Calculated properties

At the ωB97X-D3(BJ) level, gaseous ZnCl(OAc)⁻ (doublet, anion of: (acetato)chlorozinc) shows a Hirshfeld charge on Zn of 0.09 e, a Hirshfeld charge on Cl of -0.51 e, a Hirshfeld charge on the acetato ligand of -0.58 e, a Zn Hirshfeld spin population of 0.81, a Cl Hirshfeld spin population of 0.08 and a Hirshfeld spin population on the acetato ligand of 0.10.

According to HSE06-D3//r2SCAN+rVV10, RuO4 adsorbed on a bare AlN(10-10) slab (coverage 1.08 per nm², intact) (remark: not checked against measurements; partly dissociated, with a bond stretched by over 18%; the gap nearly closes, so it's sensitive to the cell and method) has a ΔE_ads (negative means binding) of -4.64 eV.

At the r²SCAN level, amorphous Ga2O3 containing an H_i defect (charge -1, as a hydroxyl whose O is bonded to Ga at 1.97 Å, Ga at 2.14 Å, Ga at 2.16 Å, with the next O 1.58 Å from H) (remark: a learned potential made the glass; this method's wavenumbers just missed their lab check) shows a harmonic O–H stretch wavenumber of 2983 cm^-1, a R_O-H of 1.001 Å and a net charge on H by Bader partitioning of 0.64 e.

According to B2GP-PLYP-D3(BJ)//ωB97X-D3(BJ), the gas-phase ion-pair formation e⁻ + Ta(NtBu)Cl → Ta(NtBu)⁺ + Cl⁻ + e⁻ (remark: not checked against measurements; a ground state's spin is unsure) has a thermochemical threshold at 0 K of 7.78 eV.

According to rev-vdW-DF2, the transition state of nitrogen in-diffusion at the silicon-terminated ZrSi2(021) surface (axes c < a < b, 1.6 N atoms/nm², between its most stable site up to 2.58 Å deep and that 2.58 to 5.16 Å deep) has a greatest distance moved by a host atom of 0.59 Å and a host strain energy E_strain of 1.08 eV.

At the r2SCAN-D4//ωB97X-D3(BJ) level, gaseous HfCp2(OMe) (name: bis(cyclopentadienyl)(methoxo)hafnium) (remark: not checked against measurements) shows an ionization energy without geometry relaxation of 5.59 eV and an adiabatic ionization energy of 5.52 eV.

According to a collision-limit estimate on r2SCAN-D4//PBE0-D3(BJ), the gas-phase reaction ZnHI → ZnI + H (remark: not checked against measurements) has a maximum possible log10 k∞ at 200 °C, k∞ in s⁻¹ of -18.1, a maximum possible log10 k∞ at 300 °C, k∞ in s⁻¹ of -12.1 and a maximum possible log10 k∞ at 400 °C, k∞ in s⁻¹ of -7.8.

At the HSE level, amorphous indium gallium oxide (In:Ga = 3:1 in atomic ratio) with interstitial hydrogen (remark: a learned potential made the glass; not checked against measurements; in r2SCAN it would probably ionise first at some sites) shows a standard deviation of the minimum single-jump activation energy across sites (H hopping among metals, charge -1) of 0.33 eV.

At the PBEsol on rescaled r2SCAN geometries level, an unsupported Ø 0.48 nm nanowire with [001] axial orientation, made of Mo2N (space group I41/amd) (12 atoms per repeat, as Mo8N4) shows a max. site magnetic moment of 0.11 Bohr magnetons, a lowest site magnetic moment (largest moment taken as positive) of 0.01 Bohr magnetons and a sum of local magnetic moments per 12-atom cell of 0.92 Bohr magnetons.

According to optB88-vdW on rev-vdW-DF2 geometries, an ordered monolayer of the carboxylic acid C13H10O2 (R-COOH → RCOO* + ½ H2, R = biphenyl-4-yl) on bare Ru(0001) (3.97 molecules per nm², 2 per cell) (remark: not checked against measurements) has a grafting energy per molecule from the vapour onto the ungrafted surface (favourable when negative) of -2.30 eV.

According to r2SCAN-D4//rev-vdW-DF2, solid Nb(NtBu)(NMe2)3 (molecular crystal, space group R-3, 2 formula units per primitive cell, an ordered model of a disordered crystal) (remark: the same calculation in rev-vdW-DF2 missed its lab check on differences between like compounds) has a static energy of sublimation ΔE_sub, phonons and molecular vibrations excluded of 91.9 kJ mol⁻¹, an enthalpy of sublimation at 298 K of 87.6 kJ mol⁻¹ and a D4 dispersion correction to the static sublimation energy of 58.7 kJ mol⁻¹.

At the r2SCAN+rVV10 level, a parallel bilayer of WS2 in AbA BcB stacking (sites lettered from the bottom, anions in capitals) (remark: not checked against measurements) shows a valence-band maximum (VBM) at Γ vs. vacuum above the slab of -5.553 eV, a layer-projected weight of the valence band maximum (VBM) on layer 1 from the bottom of 46 %, a layer-projected weight of the valence band maximum (VBM) on layer 2 from the bottom of 54 %, a CBM energy at the K point referenced to the top-surface vacuum level of -4.040 eV, a layer-resolved CBM weight (layer 1, numbered bottom to top) of 100 % and a layer-resolved CBM weight (layer 2, numbered bottom to top) of 0.00 %.